compound	space group	method	bulk modulus K [GPa]
TaW2Mo4	Cm	EAM (force field)	275